First-principles data

Task: estimate the WC result for a (11-20)-oriented surface of rhombohedral Ga5PAs3Sb [R3m, No. 160] (film 4.0 angstroms in thickness) (remark: doubtful: it includes the strain energy of another functional's geometry).
Answer: surface energy 0.53 J/m2

Q: What does r²SCAN give for vanadium replacing Mo (6-fold site) in tetragonal Mo5Si3 (V doping level: 10%)?
A: The density of states within about 0.4 eV of the Fermi level is 0.576 states/eV per atom.

Task: estimate the GGA-PBEsol result for Mg replacing Zn (Mg_{Zn}) (site 2 of 2) in hexagonal Sr-Pd-Zn compound Sr4Pd5Zn3 [P-6m2, No. 187] (on 1 of 9 sublattice sites).
Answer: density of states within about 0.4 eV of the Fermi level 0.377 states/eV per atom

Task: estimate the r²SCAN result for monoclinic Fe-Au compound FeAu5 [C2/m, No. 12].
Answer: net moment 0.54 μB/atom

Task: estimate the rev-vdW-DF2 result for tetragonal CoC4N6 [P42/mnm, No. 136] (remark: doubtful).
Answer: reflectance at 589 nm 18.03 %, refractive index at 589 nm 2.448, extinction coefficient at 589 nm 0.239, refractive index at 193 nm 1.461 and extinction coefficient at 193 nm 0.802

Task: estimate the r²SCAN result for the (010) surface of NbWAl6 [C2/m] (9.7 Å film).
Answer: mean distance to the nearest neighbour 2.654 Å, distance between the film's outermost nuclei 7.755 Å and shortest distance between two atoms 2.539 Å

Q: What does HSE12+SOC give for Rh2NiGa3 [P4/mmm]?
A: The calculated band gap is 0.00 eV.

Task: estimate the optB88-vdW result for orthorhombic Sc-Hf-Zr-Ir compound Sc3HfZr2Ir6 [Cmmm, No. 65].
Answer: density of states within about 0.4 eV of the Fermi level 0.617 states/eV per atom

Q: What does GGA-PBEsol give for a neutral vacant Ir site (Vac_{Ir}) in tetragonal Ir-Pt-Pd compound IrPt6Pd [P4/mmm, No. 123] (pure-element reservoirs, 32-atom supercell)?
A: The defect formation energy is 0.42 eV.

Q: What does r²SCAN-L give for Si replacing Ga (Si_{Ga}) in trigonal Ni-Ga-Al compound Ni3Ga2Al [P-3m1, No. 164] (on 1 of 12 sublattice sites)?
A: The density of states within about 0.4 eV of the Fermi level is 0.422 states/eV per atom.

Task: estimate the HSE12s result for the (010) surface of YWN3 [C2/m] (5.3 Å film) (remark: doubtful: it includes the strain energy of another functional's geometry).
Answer: surface energy 1.58 J/m2

Q: What does LDA give for a neutral Sn interstitial (Sn_{i}) in orthorhombic Sr-Pd-Sn compound Sr5Pd2Sn [Fmmm, No. 69] (pure-element reservoirs, 32-atom supercell) (remark: doubtful: it includes the strain energy of another functional's geometry)?
A: The defect formation energy is -0.80 eV.

Q: What does optB86b-vdW give for HfSbTe4 [C2/m]?
A: The density of states within about 0.2 eV of the Fermi level is 0.456 states/eV per atom.

Task: estimate the LDA (VWN) result for rhombohedral Ti8C5 (titanium carbide) [R-3m, No. 166].
Answer: density of states within about 0.4 eV of the Fermi level 0.532 states/eV per atom

Task: estimate the rMS-RPBEl result for a neutral Au vacancy (next to 3 Al, 3 Au and 3 Ga) in Au3GaAl2 [P21/m] (24-atom cell, from the pure elements) (remark: doubtful: it includes the strain energy of another functional's geometry).
Answer: defect formation energy 1.26 eV

Task: estimate the optB88-vdW result for a neutral vacant Rh site (Vac_{Rh}) (13-fold site) in tetragonal Y-Hf-Rh compound YHf2Rh3 [P4/mmm, No. 123] (pure-element reservoirs, 24-atom supercell) (remark: doubtful: it includes the strain energy of another functional's geometry).
Answer: defect formation energy 2.48 eV

Task: estimate the r²SCAN result for neutral antisite C on the Ga sublattice (C_{Ga}) in hexagonal Ti6Ga2C (titanium gallium carbide) [P-62m, No. 189] (27 atoms per supercell).
Answer: mean outward shift of the defect site's first shell of neighbours -0.177 Å and largest shift of a host atom 0.260 Å

Task: estimate the OFR2 result for rhombohedral Au-Cu-Zn compound Au2CuZn4 [R-3m, No. 166] (remark: doubtful).
Answer: density of states within about 0.4 eV of the Fermi level 0.256 states/eV per atom

Q: What does r²SCAN give for neutral antisite Ag on the Cr sublattice (Ag_{Cr}) in monoclinic Ag2NiCr2Se6 (silver nickel chromium selenide) [C2/m, No. 12] (33 atoms per supercell)?
A: The density of states within about 0.4 eV of the Fermi level is 0.331 states/eV per atom, the spin polarisation near the Fermi level is 0.79 %, the net spin moment of the cell is 2.629 μB and the largest spin moment on one atom is 2.986 μB.

Q: What does GGA-PBEsol give for orthorhombic Zr3Pt2PdAlIn2 [Amm2, No. 38]?
A: The volume is 18.5 Å³/atom.

Q: What does GGA-PBEsol give for a (10-10)-oriented surface of trigonal Mo-Zn compound Mo2Zn [P-3m1, No. 164] (film 7.7 angstroms in thickness)?
A: The density of states within about 0.2 eV of the Fermi level is 0.884 states/eV per atom.

Task: estimate the rMS-RPBEl result for a (010)-oriented surface of orthorhombic SiGe [Pnnm, No. 58] (film thickness: 11.8 Å, termination: H).
Answer: ionization energy 4.51 eV

Task: estimate the r²SCAN result for Sc substituting for Ti (site 2 of 2) in Ti3CrC4 [R-3m] (1 in 12).
Answer: density of states within about 0.4 eV of the Fermi level 0.291 states/eV per atom, spin polarisation near the Fermi level 50.50 %, net spin moment of the cell 6.373 μB and largest spin moment on one atom 1.841 μB

Task: estimate the HSE12s result for Sc replacing Hf (Sc_{Hf}) in tetragonal Hf-Ta-Ru compound Hf2TaRu [P4/mmm, No. 123] (on 1 of 16 sublattice sites).
Answer: density of states within about 0.4 eV of the Fermi level 0.654 states/eV per atom